According to r²SCAN, a free-standing 1.14 nm thick (001) film of TaP (I4₁md, #109) (asymmetric slab of 8 atomic layers, ordered F adlayer (9 atoms/nm²) on the Ta-terminated top surface) (remark: not checked against measurements; for the clean film: magnetic here, unlike the bulk, perhaps spuriously) has a surface binding energy per adsorbed F atom with respect to ½ F₂ (negative if favourable, not ZPE-corrected) of -5.11 eV.
According to PBEsol on rescaled r2SCAN geometries, a free-standing 1.09 nm thick (112) film of NbP (I4₁md, #109) (asymmetric slab of 10 atomic layers, ordered F adlayer (3.4 atoms/nm²) on the Nb-terminated top surface) (remark: not checked against measurements) has a surface binding energy per adsorbed F atom with respect to ½ F₂ (negative if favourable, not ZPE-corrected) of -4.71 eV.